First-principles data

Ba2Ir3O8 (R-3m) / DFT (r2SCAN) / energy of formation -1.5 eV per atom
BaRh2B2 (I4/mmm) / DFT (r2SCAN) / energy of formation -0.6 eV per atom
Li₄Mn₃Cl₁₀ (#12) / r2SCAN+U+rVV10 / energy of formation -1.8 eV per atom
ScZrSn (#194) / DFT (r2SCAN) / energy of formation -0.6 eV per atom
Sc₂Se₃ (#70) / DFT (r2SCAN) / energy of formation -2.0 eV per atom
sodalite-type Sr₄Al₆O₁₂Te / DFT (r2SCAN) / energy of formation -3.2 eV per atom
ZrGe (#63) / DFT (r2SCAN) / energy of formation -0.9 eV per atom
Lu₇Fe₂Te₂ (#44), treated as non-magnetic / DFT (r2SCAN) / energy of formation -0.4 eV per atom
Bi₂TeO₆ (#64) / r2SCAN+rVV10 / energy of formation -1.3 eV per atom
PtTeSe (#11) / r2SCAN+D4 / energy of formation -0.4 eV per atom
Sc₂InN (#63) / DFT (r2SCAN) / energy of formation -1.3 eV per atom
Zr₄Ru₂In₅ (#10) / DFT (r2SCAN) / energy of formation -0.5 eV per atom
half-Heusler ScAuSn (F-43m) / DFT (r2SCAN) / energy of formation -0.9 eV per atom
TaCuGa₂ (#123) / revTPSS / energy of formation -0.3 eV per atom
PdV2O6 (C2/c) / DFT (r2SCAN) / energy of formation -2.0 eV per atom
Tm₃Mg₃ZnGa₂ (#189) / DFT (r2SCAN) / energy of formation -0.5 eV per atom